boron diffusion along the Σ=13 (431)[1̄11] symmetric tilt boundary of body-centred cubic Mo by DFT (PBEsol) (remark: the same calculation in r2SCAN missed its lab check) -> Ea along [1̄11], with any defect formation energy included 0.85 eV, Ea along [25̄7], with any defect formation energy included 2.61 eV, change in diffusion activation energy from bulk to boundary (direction of lowest activation energy) -0.39 eV, Qgb − Qv + E_seg (minimum over directions, E_seg < 0 for segregation) -2.98 eV
MoO₂Cl₂* dissociation into MoOCl₂* and O* on Si-terminated Mo₃Si(110) with 14.8 preadsorbed H atoms per nm², supercell area of 1.35 nm² by harmonic transition-state theory on r2SCAN+rVV10//rev-vdW-DF2 (remark: the same calculation in rev-vdW-DF2 missed its lab check on clean surfaces' barriers; the layer rearranges into a higher form than its reference, and a lower one may exist; a lower path, on which other bonds change too, may exist; may be too fast, as any rise to the separated fragments isn't counted) -> log₁₀ of the reaction probability per gas-surface collision at 300 °C, without blocking by the layer 0.0
amorphous HfO2 between TiN(001) electrodes, O atom (bonded to 3 Hf at 2.01 to 2.20 Å; 3.1 Å from the defect's centre; 4.3 Å into the amorphous HfO2 from the electrode's outer plane) at interstitial N (2.2 Å into the amorphous HfO2 from the electrode's outer plane) in a stack by r2SCAN ΔSCF (remark: atoms' shifts narrowly missed their lab check; one small model of the interface; the stack has a lower, rebuilt form; includes a wider rearrangement of the stack) -> O 1s CLS vs. the same atom with the defect absent -1.18 eV
a-InGaZnO₄ surface at a coverage of 6.9 OH/nm², band of the C-H stretch of CH bonded to two C and O (one mode per cell) at the reacting site before the step O-AlMe(OiPr)* + H2O → O-Al(OH)(OiPr)* + CH4 (earlier: AlMe2(OiPr) monomer binds at O-H and loses Me as CH4), 1.2 nm² surface cell by DFT (PBEsol) (remark: such values missed their lab check in r2SCAN+rVV10; one small patch, and a learned potential made the glass) -> harmonic vibrational wavenumber ν̃ 2923 cm-1